DFT results

HfZrSn2Se8 (#156), sulfur substituting for selenium (S_Se) (site 7 of 8), 1 of 32 replaced; r2SCAN+D3(BJ); substitution energy -0.46 eV
Nb2FePd (#123), nickel substituting for iron (Ni_Fe), x_Ni = 12.5%; DFT (r2SCAN); electronic DOS in a window of about ±0.4 eV centered on the Fermi energy 0.866 states/eV per atom
Ga2SSeTe (#8), bismuth substituting for selenium (Bi_Se), 1 of 6 replaced; DFT (r2SCAN); cell length a 13.05 Å; cell length b 3.907 Å; c lattice constant 5.815 Å; average distance from the dopant site to its 2 nearest neighbors 2.655 Å; change in average atomic volume 1.448 %
Tl2AlF5 (#63), indium substituting for thallium (In_Tl), 1 of 8 replaced; MACE-MPA-0 (machine-learned potential) (remark: doubtful); substitution energy 0.43 eV
Na2Cu2ZrS4 (#12); DFT (r2SCAN); average volume per atom 18.4 Å3/atom
Pt3Ni (#47), (110) surface plane, 6.6 Å thick film; DFT (r2SCAN); magnetic moment 0.59 μ_B/atom
Al2S3 (I41md), neutral Al vacancy, 40-atom cell, S-rich; hybrid DFT (HSE06); formation enthalpy 2.02 eV
YB6 (Pm-3m), Br substituting for B, 1 in 24; DFT (LDA) (remark: doubtful: it includes the strain energy of another functional's geometry); substitution energy 5.36 eV
hafnium trisulfide (HfS3) (#11); CAM-B3LYP; computed largest energy gap near the Fermi level 4.710 eV; computed energy gap between occupied and unoccupied states 4.710 eV [experiment: optical gap 1.95 eV (ZrSe3 type, diffuse reflectance spectroscopy)]
Rh8Al (#139), (110) surface plane, 11.3 Å thick film; DFT (r2SCAN); electron work function 4.93 eV
Ti5S4 (#87), selenium substituting for sulfur (Se_S), 1 of 12 replaced; HSE12s; electronic DOS in a window of about ±0.4 eV centered on the Fermi energy 0.537 states/eV per atom
Ta2MoN3 (#189); DFT (LDA) (remark: doubtful: it includes the strain energy of another functional's geometry); formation energy from the elements -1.28 eV atom⁻¹
SiC3O8 (#5); hybrid DFT (HSE06); formation energy from the elements -1.40 eV atom⁻¹
Pt5PdCu4 (P4/mmm), (101) surface, 10.8 Å film; hybrid DFT (HSE06) (remark: doubtful); electronic DOS in a window of about ±0.2 eV centered on the Fermi energy 0.582 states/eV per atom
Tl5BiSe4 (#12), (110) surface plane, 8.3 Å thick film; DFT (PBEsol); E_surf 0.28 J/m2
Cs2PtHgBr6 (#139); DFT (r2SCAN) (remark: doubtful); reciprocal of the direction-averaged inverse hole effective mass 0.396 m₀
Mg4La2PtPd (#38), (010) surface plane, 8.5 Å thick film; DFT (r2SCAN); computed E_g 0.00 eV
Sr2Cu3Se2O2 (#139), neutral strontium monovacancy (V_Sr), 36-site supercell, all Δμ = 0 relative to the elemental phases; PET-OMat-S (machine-learned potential); formation enthalpy 4.72 eV
indium bismuthide (InBi) (#129); HISS; electronic DOS in a window of about ±0.4 eV centered on the Fermi energy 0.265 states/eV per atom
Hf3Cu (P4/mmm), Zn substituting for Cu, 1 in 8; DFT (r2SCAN); cell length a 3.150 Å; c lattice constant 7.879 Å; average distance from the dopant site to its 12 nearest neighbors 2.944 Å; change in average atomic volume 0.551 %
Ta2NbWC3 (#160), (11-20) surface plane, 7.7 Å thick film; DFT (r2SCAN); average distance from each atom to its closest neighbor 2.089 Å; vertical distance between the film's topmost and bottommost nuclei 6.264 Å; shortest nearest-neighbor distance 1.994 Å
Ag6BiAsO8 (R3); DFT (r2SCAN) (remark: doubtful: the cell and its end members may not have kept one structure); ΔH_mix relative to Ag3AsO4 (R3c) and Ag3BiO4 (R3c) 47.90 meV per atom
TiVO4 (#26), (010) surface plane, 8.7 Å thick film; hybrid DFT (HSE06); magnetic moment 0.17 μ_B/atom
Cs2SnBr4I2 (I4/mmm); hybrid DFT (HSE06); conduction-band effective mass 0.40 m₀